Q: What does r2SCAN with HSE06 band edges give for Cd2SeTe (001) contacted by ZrRuSi (remark: this method failed its lab check)?
A: The Schottky barrier Φn is -0.05 eV and the Schottky barrier Φp is 1.15 eV.

Q: What does r2SCAN+rVV10 give for Fm-3m VN(100) on P63/mmc WSe2(0001)?
A: The d_min (film–substrate) is 3.07 angstrom and the dipole-induced potential shift at the interface is -0.23 eV.

Task: estimate the r2SCAN with HSE06 band edges result for GaN (000-1) contacted by Pt3Te4 (remark: this method failed its lab check).
Answer: Schottky barrier Φn 2.47 eV and Schottky barrier Φp 0.68 eV

Q: What does r2SCAN+rVV10 give for rhombohedral LaAlO3 (01-12)/fcc Rh (100) (remark: this method missed its lab check)?
A: The total (electronic + ionic) out-of-plane dielectric constant of the film is 26.2.

Q: What does r2SCAN+rVV10 give for α-Pt2Si (112)/cubic BAs (110) (remark: this method failed a lab check: work of separation)?
A: The interfacial work of separation is 1.92 J/m2.

Q: What does r2SCAN+rVV10 with HSE06 band edges give for Pm-3m TmIn3(100) on P21/c TaON(11-1) (remark: this method failed a lab check: a barrier's change between two metals on one substrate; 4f levels left out)?
A: The Schottky barrier Φn is 0.34 eV and the Schottky barrier Φp is 2.74 eV.

Q: What does r2SCAN+rVV10 give for Ga(010) on HfSi(111) (FeB structure)?
A: The interfacial work of separation is 2.32 J/m2, the work of adhesion (capped at twice the metal surface energy) is 2.32 J/m2, the θc is 41 ° and the interfacial spacing d is 1.09 angstrom.

Q: What does r2SCAN+rVV10 with HSE06 band edges give for trigonal La2O3 (0001)/monoclinic Bi2In4S9 (101)?
A: The valence-band offset (La2O3 minus Bi2In4S9) is -0.33 eV and the conduction-band offset (La2O3 minus Bi2In4S9) is 2.64 eV.

Q: What does a dielectric-dependent hybrid + spin-orbit coupling give for the junction between PbGe0.25Ti0.75O3 and BaTiO3 grown on BaTiO3(001)?
A: The valence-band offset (PbGe0.25Ti0.75O3 minus BaTiO3) is 0.917 eV, the computed Eg(PbTi0.75Ge0.25O3) is 2.373 eV and the computed Eg(BaTiO3) is 3.187 eV.

Task: estimate the r2SCAN+rVV10 result for tetragonal ZrO2 (001)/ferroelectric orthorhombic HfO2 (100).
Answer: interfacial work of separation 3.49 J/m2, d_min (film–substrate) 2.13 angstrom and dipole-induced potential shift at the interface -0.10 eV

Q: What does r2SCAN+rVV10 give for tetragonal K2HgO2 (001)/cubic Si (100)?
A: The d_min (film–substrate) is 1.58 angstrom and the dipole-induced potential shift at the interface is -1.76 eV.

Q: What does r²SCAN give for Hf3V on amorphous SiO2 (remark: a learned potential made the glass)?
A: The metal gate effective work function is 3.551 eV, the work function of the metal surface exposed by separating the interface is 3.476 eV and the unrelaxed W_sep is 2.831 J/m2.

Task: estimate the r2SCAN+rVV10 result for orthorhombic YGe3 (001)/rhombohedral RbHoS2 (0001).
Answer: d_min (film–substrate) 3.69 angstrom and dipole-induced potential shift at the interface 2.26 eV

Q: What does r2SCAN+rVV10 give for orthorhombic SrCO3 (100)/tetragonal Ga2Te5 (101)?
A: The interfacial work of separation is 0.39 J/m2, the d_min (film–substrate) is 1.95 angstrom and the dipole-induced potential shift at the interface is -0.74 eV.

Task: estimate the r2SCAN with HSE06 band edges result for NbIr on AlGaN2(000-1) (remark: this method failed its lab check).
Answer: Schottky barrier Φn 1.43 eV and Schottky barrier Φp 2.76 eV

Task: estimate the r2SCAN+rVV10 result for cubic HfN (100)/cubic BaO (100) (remark: this method failed a lab check: work of separation).
Answer: interfacial work of separation 1.06 J/m2